DFT results

SmBi2O4Br (P4/mmm) by DFT (r2SCAN) => root-mean-square displacement of Sm along one axis at 0 K 0.032 Å, root-mean-square displacement of Bi along one axis at 0 K 0.030 Å, root-mean-square displacement of O along one axis at 0 K 0.056 Å, root-mean-square displacement of Br along one axis at 0 K 0.052 Å
wolframite-type ScTaO4 (P2/c) by DFT (r2SCAN) => root-mean-square displacement of Sc along one axis at 0 K 0.041 Å, root-mean-square displacement of Ta along one axis at 0 K 0.027 Å, root-mean-square displacement of O along one axis at 0 K 0.054 Å
Ba4MnGa2S6F4 (Cmce) by DFT (r2SCAN) => root-mean-square displacement of Ba along one axis at 0 K 0.039 Å, root-mean-square displacement of Mn along one axis at 0 K 0.053 Å, root-mean-square displacement of Ga along one axis at 0 K 0.043 Å, root-mean-square displacement of S along one axis at 0 K 0.055 Å, root-mean-square displacement of F along one axis at 0 K 0.066 Å
TbCrO3 (No. 62) by r2SCAN+U => root-mean-square displacement of Tb along one axis at 0 K 0.030 Å, root-mean-square displacement of Cr along one axis at 0 K 0.034 Å, root-mean-square displacement of O along one axis at 0 K 0.052 Å
PdAs2 (C2/c) by DFT (r2SCAN) => root-mean-square displacement of Pd along one axis at 0 K 0.037 Å, root-mean-square displacement of As along one axis at 0 K 0.038 Å
HgGeTe (P3m1) by r2SCAN+rVV10 => root-mean-square displacement of Hg along one axis at 0 K 0.043 Å, root-mean-square displacement of Ge along one axis at 0 K 0.051 Å, root-mean-square displacement of Te along one axis at 0 K 0.042 Å
SrAg2 (Imma) by DFT (r2SCAN) => root-mean-square displacement of Sr along one axis at 0 K 0.047 Å, root-mean-square displacement of Ag along one axis at 0 K 0.046 Å
Ba2NiUO6 (No. 225) by r2SCAN+U => root-mean-square displacement of Ba along one axis at 0 K 0.037 Å, root-mean-square displacement of Ni along one axis at 0 K 0.039 Å, root-mean-square displacement of U along one axis at 0 K 0.025 Å, root-mean-square displacement of O along one axis at 0 K 0.063 Å
Ba2Co(AsO4)2 (No. 2) by r2SCAN+U => root-mean-square displacement of Ba along one axis at 0 K 0.039 Å, root-mean-square displacement of Co along one axis at 0 K 0.044 Å, root-mean-square displacement of As along one axis at 0 K 0.037 Å, root-mean-square displacement of O along one axis at 0 K 0.063 Å
VAu4 (No. 87) by DFT (r2SCAN) => root-mean-square displacement of V along one axis at 0 K 0.045 Å, root-mean-square displacement of Au along one axis at 0 K 0.033 Å
VBr3 (No. 2) by r2SCAN+U+rVV10 => root-mean-square displacement of V along one axis at 0 K 0.046 Å, root-mean-square displacement of Br along one axis at 0 K 0.049 Å
MgCoF6 (No. 148) by r2SCAN+U => root-mean-square displacement of Mg along one axis at 0 K 0.052 Å, root-mean-square displacement of Co along one axis at 0 K 0.036 Å, root-mean-square displacement of F along one axis at 0 K 0.061 Å
ZnS2O7 (No. 2) by DFT (r2SCAN) => root-mean-square displacement of Zn along one axis at 0 K 0.045 Å, root-mean-square displacement of S along one axis at 0 K 0.044 Å, root-mean-square displacement of O along one axis at 0 K 0.064 Å
K2SrNi(NO2)6 (No. 202) by r2SCAN+U => root-mean-square displacement of K along one axis at 0 K 0.073 Å, root-mean-square displacement of Sr along one axis at 0 K 0.042 Å, root-mean-square displacement of Ni along one axis at 0 K 0.043 Å, root-mean-square displacement of N along one axis at 0 K 0.060 Å, root-mean-square displacement of O along one axis at 0 K 0.074 Å
La6Al2GeS14 (No. 143) by DFT (r2SCAN) => root-mean-square displacement of La along one axis at 0 K 0.037 Å, root-mean-square displacement of Al along one axis at 0 K 0.053 Å, root-mean-square displacement of Ge along one axis at 0 K 0.041 Å, root-mean-square displacement of S along one axis at 0 K 0.053 Å
AuInTe2 (No. 121) by r2SCAN+rVV10 => root-mean-square displacement of Au along one axis at 0 K 0.044 Å, root-mean-square displacement of In along one axis at 0 K 0.047 Å, root-mean-square displacement of Te along one axis at 0 K 0.044 Å
ErSF (No. 129) by DFT (r2SCAN) => root-mean-square displacement of Er along one axis at 0 K 0.031 Å, root-mean-square displacement of S along one axis at 0 K 0.046 Å, root-mean-square displacement of F along one axis at 0 K 0.058 Å
LaBiSnO6 (No. 163) by DFT (r2SCAN) => root-mean-square displacement of La along one axis at 0 K 0.035 Å, root-mean-square displacement of Bi along one axis at 0 K 0.028 Å, root-mean-square displacement of Sn along one axis at 0 K 0.032 Å, root-mean-square displacement of O along one axis at 0 K 0.058 Å
Sn4As3 (No. 166) by r2SCAN+rVV10 => root-mean-square displacement of Sn along one axis at 0 K 0.042 Å, root-mean-square displacement of As along one axis at 0 K 0.044 Å
KSb4F13 (No. 82) by DFT (r2SCAN) => root-mean-square displacement of K along one axis at 0 K 0.071 Å, root-mean-square displacement of Sb along one axis at 0 K 0.043 Å, root-mean-square displacement of F along one axis at 0 K 0.073 Å
Ba7Ti(BO3)6 (No. 148) by DFT (r2SCAN) => root-mean-square displacement of Ba along one axis at 0 K 0.039 Å, root-mean-square displacement of Ti along one axis at 0 K 0.039 Å, root-mean-square displacement of B along one axis at 0 K 0.055 Å, root-mean-square displacement of O along one axis at 0 K 0.063 Å
Ag6RhF12 (R-3) by DFT (r2SCAN) => root-mean-square displacement of Ag along one axis at 0 K 0.045 Å, root-mean-square displacement of Rh along one axis at 0 K 0.037 Å, root-mean-square displacement of F along one axis at 0 K 0.074 Å
AlPSe4 (P-42c) by r2SCAN+rVV10 => root-mean-square displacement of Al along one axis at 0 K 0.058 Å, root-mean-square displacement of P along one axis at 0 K 0.050 Å, root-mean-square displacement of Se along one axis at 0 K 0.051 Å
TiMnCoSi (F-43m) by DFT (r2SCAN) => root-mean-square displacement of Ti along one axis at 0 K 0.037 Å, root-mean-square displacement of Mn along one axis at 0 K 0.035 Å, root-mean-square displacement of Co along one axis at 0 K 0.036 Å, root-mean-square displacement of Si along one axis at 0 K 0.044 Å
BaCaAgBi (No. 216) by r2SCAN+rVV10 => root-mean-square displacement of Ba along one axis at 0 K 0.042 Å, root-mean-square displacement of Ca along one axis at 0 K 0.062 Å, root-mean-square displacement of Ag along one axis at 0 K 0.059 Å, root-mean-square displacement of Bi along one axis at 0 K 0.038 Å
Ag2SiSe3 (No. 14) by DFT (r2SCAN) => root-mean-square displacement of Ag along one axis at 0 K 0.056 Å, root-mean-square displacement of Si along one axis at 0 K 0.051 Å, root-mean-square displacement of Se along one axis at 0 K 0.047 Å
YZrO3 (C2) by DFT (r2SCAN) => root-mean-square displacement of Y along one axis at 0 K 0.034 Å, root-mean-square displacement of Zr along one axis at 0 K 0.034 Å, root-mean-square displacement of O along one axis at 0 K 0.055 Å
ZnGa2SiAs4 (I-42m) by DFT (r2SCAN) => root-mean-square displacement of Zn along one axis at 0 K 0.047 Å, root-mean-square displacement of Ga along one axis at 0 K 0.043 Å, root-mean-square displacement of Si along one axis at 0 K 0.048 Å, root-mean-square displacement of As along one axis at 0 K 0.040 Å
ZnGeTeO6 (No. 149) by DFT (r2SCAN) => root-mean-square displacement of Zn along one axis at 0 K 0.045 Å, root-mean-square displacement of Ge along one axis at 0 K 0.034 Å, root-mean-square displacement of Te along one axis at 0 K 0.028 Å, root-mean-square displacement of O along one axis at 0 K 0.051 Å
Cs2SnSe3 (No. 12) by r2SCAN+rVV10 => root-mean-square displacement of Cs along one axis at 0 K 0.054 Å, root-mean-square displacement of Sn along one axis at 0 K 0.043 Å, root-mean-square displacement of Se along one axis at 0 K 0.056 Å
NaTlO2 (No. 166) by DFT (r2SCAN) => root-mean-square displacement of Na along one axis at 0 K 0.064 Å, root-mean-square displacement of Tl along one axis at 0 K 0.031 Å, root-mean-square displacement of O along one axis at 0 K 0.059 Å
NaLaCoWO6 (P21) by r2SCAN+U => root-mean-square displacement of Na along one axis at 0 K 0.072 Å, root-mean-square displacement of La along one axis at 0 K 0.033 Å, root-mean-square displacement of Co along one axis at 0 K 0.039 Å, root-mean-square displacement of W along one axis at 0 K 0.027 Å, root-mean-square displacement of O along one axis at 0 K 0.058 Å